an isolated Se atom on free-standing pristine single-layer 1H-MoS2 was studied in rev-vdW-DF2 on r2SCAN+rVV10 geometries (remark: r2SCAN+rVV10 missed the one such barrier measured; bonds of the sheet break open; the guest pulls one of the sheet's atoms from its place; the atom probably desorbs more easily than it passes; partly strain, at r2SCAN+rVV10's lattice constant), where its barrier to cross the sheet from the site where it first adsorbs equals 6.61 eV. Sr single atom + V_S(top) + V_S(bottom), nearest pair, in free-standing 1T-TiS2 monolayer was studied in HSE06+rVV10 on r2SCAN+rVV10 geometries (remark: not checked against measurements; the empty opening is metastable), where its activation energy for penetration of the sheet from the site where it lands equals 1.78 eV. Within HSE06+rVV10 on r2SCAN+rVV10 geometries, one Zr atom on a substrate-free 1T-HfSe2 single layer with an isolated Se vacancy in the upper atomic plane of Se (remark: not checked against measurements; may not be converged; a trap on the path costs more to leave; from below, a trap on the path costs more to leave; assumes that the spin changes freely) is found to have an out-of-plane diffusion barrier across the sheet from the top side, from the landing site of 1.92 eV and a crossing barrier from the lower face to the upper face, with the landed adatom as initial state of 2.10 eV. lone cadmium adatom on suspended monolayer 1H-MoSe2 with one Mo and three of its coordinating Se atoms missing, cut from the upper surface was studied in r2SCAN+rVV10 (remark: not checked against measurements; leaving the opening costs more), where its out-of-plane diffusion barrier across the sheet from the top side, from the landing site equals 0.28 eV and its crossing barrier from the lower face to the upper face, with the landed adatom as initial state equals 0.17 eV.